| compound | case | method | shorter forming-or-breaking Mo-Cl distance at the TS [angstrom] | max of the two reacting Mo-Cl distances at the TS [angstrom] | d(Mo–Mo) of the reacting atoms at the TS [angstrom] |
|---|---|---|---|---|---|
| clean molybdenum (110) surface | reaction MoO2Cl2 → MoO2Cl* + Cl* at a full inhibitor layer of aniline (bound by aniline → C6H6N* + ½ H2; 2.6 per nm²), less one molecule per cell,, lateral cell area: 1.54 nm² | r2SCAN+rVV10 | 2.71 | 3.00 | 2.56 |